Computed values

At the r2SCAN level, lanthanum ruthenium silicide (LaRuSi) (P4/nmm, No. 129) shows a density of 6.86 g/cm³, a cohesive energy of 5.81 eV/atom and a states at Fermi level of 0.73 per eV per atom.
At the vdW-DF3-opt2 level, HgI2 (mercury(II) iodide) (Pa-3, No. 205) shows a density of 5.86 g/cm³ and an energy above competing phases of 67 meV/atom. As measured, HgI2 (P42/nmc) has a density of 6.4 g/cm³ (300 K).
According to r2SCAN, PaP2 (protactinium diphosphide) (C2/m, No. 12) has a density of 7.58 g/cm³, an energy above competing phases of 248 meV/atom, a cohesive energy of 5.30 eV/atom and a states at Fermi level of 0.68 per eV per atom.
At the r2SCAN+U level, manganese iron oxide (Mn2FeO3) (Immm, No. 71) shows a density of 5.53 g/cm³ and an energy above competing phases of 22 meV/atom.
At the PBE level, Cr5S7Cl (R3m, No. 160) shows a density of 3.73 g/cm³, an energy above competing phases of 76 meV/atom and a cohesive energy of 4.04 eV/atom.
According to r2SCAN+rVV10, h-MgO (P63/mmc) has a density of 3.07 g/cm³. When MgO (magnesia, Fm-3m) is measured, the density is 3.58 g/cm³.
At the r2SCAN+U+rVV10 level, Mn2VCl6 (P-31m) shows a density of 3.21 g/cm³.
At the PBE level, titanium bismuth antimonide (Ti6BiSb) (P-4m2, No. 115) shows a density of 7.03 g/cm³, an energy above competing phases of 16 meV/atom, a cohesive energy of 4.86 eV/atom and a states at Fermi level of 1.91 per eV per atom.
At the r2SCAN level, Cs3(N3)Te (Cm) shows a density of 3.41 g/cm³ and a cohesive energy of 3.28 eV/atom.
At the r2SCAN level, UTc2B6 (R-3m) shows a density of 9.69 g/cm³, an energy above competing phases of 142 meV/atom, a cohesive energy of 6.55 eV/atom and a states at Fermi level of 0.43 per eV per atom.
At the PBE level, Cs2Tl2Bi intermetallic (I4/m, No. 87) shows a density of 5.56 g/cm³, an energy above competing phases of -9 meV/atom and a cohesive energy of 1.86 eV/atom.
At the r2SCAN+rVV10 level, Co5S4Br2 (P-4m2, No. 115) shows a density of 4.39 g/cm³, an energy above competing phases of 16 meV/atom and a cohesive energy of 4.17 eV/atom.
According to r2SCAN, V4CN3 (Pm-3m, No. 221) has a density of 6.00 g/cm³, an energy above competing phases of 131 meV/atom, a cohesive energy of 6.12 eV/atom and a states at Fermi level of 0.59 per eV per atom.
At the PBE level, AlSb (aluminum antimonide) (F-43m, No. 216) shows a density of 4.09 g/cm³, an energy above competing phases of -174 meV/atom and a cohesive energy of 3.24 eV/atom. When it is measured, the density is 4218 kg/m³ (298 K) and the cohesive energy is 160 kcal/mol.
At the r2SCAN+rVV10 level, CuZrF6 (P-1) shows a density of 4.21 g/cm³, an energy above competing phases of 61 meV/atom and a cohesive energy of 5.12 eV/atom.
According to PBE, rubidium niobium nitride (RbNbN2) (P4_12_12, No. 92) has a density of 4.21 g/cm³, an energy above competing phases of -165 meV/atom and a cohesive energy of 5.38 eV/atom.
At the r2SCAN level, Zr6Co16Si7 G phase shows a density of 7.61 g/cm³, an energy above competing phases of -50 meV/atom, a cohesive energy of 5.51 eV/atom and a states at Fermi level of 0.43 per eV per atom.
According to r2SCAN+rVV10, sodium silver sulfide (NaAg3S2) (C2/m, No. 12) has a density of 5.55 g/cm³, an energy above competing phases of 54 meV/atom and a cohesive energy of 3.19 eV/atom.
At the r2SCAN level, manganese telluride (Mn3Te4) (Fd-3m, No. 227) shows a density of 5.64 g/cm³, a cohesive energy of 3.15 eV/atom and a states at Fermi level of 0.417 per eV per atom.
At the r2SCAN level, NaBTeO5 (Cc, No. 9) shows a density of 4.94 g/cm³ and a cohesive energy of 4.66 eV/atom.
At the PBE level, RbTaF6 (rubidium hexafluorotantalate) (P6_3/mmc, No. 194) shows a density of 2.90 g/cm³, an energy above competing phases of -69 meV/atom and a cohesive energy of 5.27 eV/atom.
According to r2SCAN, LiGdSiS4 (I-4) has a density of 3.68 g/cm³ and a cohesive energy of 4.64 eV/atom.
At the r2SCAN+U level, cesium zirconium vanadium fluoride (CsZrVF7) (Cmcm, No. 63) shows a density of 4.31 g/cm³ and an energy above competing phases of 28 meV/atom.
At the PBE level, stannite CCoTS shows a density of 4.57 g/cm³, an energy above competing phases of 60 meV/atom, a cohesive energy of 3.76 eV/atom and a states at Fermi level of 0.13 per eV per atom. As measured, Cu2CoSnS4 (I-42m) has a density of 4.56 g/cm³ (tetragonal, calculated from lattice parameters, X-ray).